Computed values

crystal  system  functional  remark  quadrupole coupling C_Q of ¹¹⁵In [MHz]
amorphous InGaZnO₄ generated with a cooling rate of 270 K/ps  In atom (bonded to 5 O; 3.90 Å from the defect) at interstitial H (charge +1; as a hydroxyl; nearest metals Zn at 2.5 Å, In at 2.8 Å, In at 2.8 Å, Ga at 3.0 Å and In at 3.1 Å)  LAK on r²SCAN geometries  such values missed their lab check, which had only other elements; a learned potential made the glass  -215